Calculated properties

With DD-PBE0 on HSE06 geometries, we obtain for a Ga vacancy in 3C-gallium phosphide (charge -1, spin 1, about C3v symmetry, nucleus: Ga with 4 P at 2.36 to 2.39 Å, 2.36 Å from the atom with the most spin, mean of 6 alike) (remark: the isotropic part lacks core polarization) a ⁶⁹Ga isotropic hyperfine coupling of -7.97 MHz and a ⁶⁹Ga anisotropic hyperfine parameter b (A∥ = a + 2b) of 2.85 MHz.
Calculations on a Mn dopant on a Ga site in IGZO (P2/m, No. 10) (Ga and Zn ordered in rows, charge 0, spin 2, about Cs symmetry, nucleus: Ga with 5 O at 1.87 to 2.18 Å, 3.33 Å from the atom with the most spin, mean of 2 alike) with r²SCAN on HSE06 geometries (remark: the isotropic part lacks core polarization; in a test radical the isotropic part was over 25% off the all-electron value) yield a ⁶⁹Ga isotropic hyperfine coupling of 15.7 MHz and a ⁶⁹Ga anisotropic hyperfine parameter b (A∥ = a + 2b) of 0.72 MHz.
With HSE, we obtain for C on O's site next to a vacancy of O in beta-Ga2O3 (C2/m) (charge +1, spin 1/2, on the O site with 3 Ga at a mean 1.91 Å and the O site with 4 Ga at a mean 2.01 Å, about Cs symmetry, nucleus: Ga with 4 O at 1.82 to 1.86 Å, 4.47 Å from the atom with the most spin, mean of 2 alike) (remark: this charge is never the stable one; the isotropic part lacks core polarization) a ⁶⁹Ga isotropic hyperfine coupling of 21.3 MHz and a ⁶⁹Ga anisotropic hyperfine parameter b (A∥ = a + 2b) of 1.58 MHz.
With HSE, we obtain for a Fe dopant on a Ga site in alpha-gallium nitride (charge -1, spin 2, about Cs symmetry, nucleus: Ga with 4 N at 1.92 to 1.96 Å, 3.15 Å from the atom with the most spin) (remark: the isotropic part lacks core polarization) a ⁶⁹Ga isotropic hyperfine coupling of 9.76 MHz and a ⁶⁹Ga anisotropic hyperfine parameter b (A∥ = a + 2b) of 0.73 MHz.